{"formula": "NiPd", "sg": "R-3m, rhombohedral", "case": "Cd_Pd, 12.5% Cd", "xc": "GGA-PBE", "DOS within ~0.4 eV of EF [states/eV per atom]": 1.327, "spin polarization near the Fermi level [%]": -58.85, "total spin moment ms of the cell [μB]": 7.081, "highest spin magnetic moment among all atomic sites [μB]": 0.820}
{"formula": "MgS2SeZn2", "sg": "I-4m2, tetragonal", "xc": "GLLB-SC", "effective mass of electrons [m0]": 0.21}
{"formula": "O6SSeSn4", "sg": "R3m, rhombohedral", "xc": "r²SCAN", "remark": "doubtful", "direction-averaged hole mass mh (harmonic mean) [m0]": 1.593}
{"formula": "S2Sn", "sg": "I-42d, tetragonal", "case": "(110)-oriented surface, 9.5 Å film", "xc": "GGA-PBE", "CBM depth below vacuum [eV]": 4.7, "measured": "S2Sn (P-3m1): electron affinity 4.16 eV (single crystal, 300 K, slight surface contamination, possible band bending, XPS and IPES)"}